First-principles data

Crystal; Space group; Case; Functional; Remark; Result
Ga2La; P6/mmm, No. 191; biaxially strained by +0.5% in the (0001) plane; DFT-PBE; -; "electronic DOS in a window of about ±0.2 eV centered on the Fermi energy 0.535 states/eV per atom; average Fermi velocity 4.696 10⁵ m/s; strain energy per atom 0.506 meV per atom; avg. in-plane stress (+ = tension) 0.828 GPa"
CsCl-type RuZr; -; at 5 gigapascals; LDA+SOC; -; "electronic DOS in a window of about ±0.2 eV centered on the Fermi energy 0.305 states/eV per atom; average Fermi velocity 6.515 10⁵ m/s"
Ti3SeS2; P-6m2, No. 187; +0.5% uniaxial deformation along [0001]; DFT-PBEsol; doubtful; electronic DOS in a window of about ±0.2 eV centered on the Fermi energy 0.222 states/eV per atom
Ge3C2; R3m, No. 160; -; DFT (LDA); -; electronic DOS in a window of about ±0.2 eV centered on the Fermi energy 0.192 states/eV per atom
Pt3S2Se4; Cm, No. 8; -; GFN1-xTB (tight binding); doubtful: it relaxed to a cell whose proportions differ from the given one's by over 8%; electronic DOS in a window of about ±0.2 eV centered on the Fermi energy 0.076 states/eV per atom
MoTaC2; P4/mmm, No. 123; in the ZrTaC2 lattice; DFT (r2SCAN); -; "electronic DOS in a window of about ±0.2 eV centered on the Fermi energy 0.527 states/eV per atom; average Fermi velocity 6.219 10⁵ m/s; shear modulus (VRH average) 149.0 GPa; modulus of elasticity (Hill average) 361.4 GPa; second-order elastic constant C11 398.6 GPa; second-order elastic constant C12 114.8 GPa"
purple plague (AuAl2); Fm-3m, No. 225; +0.75% uniaxial deformation along [001]; DFT-PBEsol; -; "electronic DOS in a window of about ±0.2 eV centered on the Fermi energy 0.304 states/eV per atom; average Fermi velocity 10.85 10⁵ m/s; strain energy per atom 0.244 meV per atom; uniaxial normal stress (compression negative) 0.567 GPa"
TiW; Pm-3m; -; DFT (r2SCAN); -; "electronic DOS in a window of about ±0.2 eV centered on the Fermi energy 1.606 states/eV per atom; average Fermi velocity 4.607 10⁵ m/s; structural energy difference relative to the P4/mmm form -7.91 meV per atom"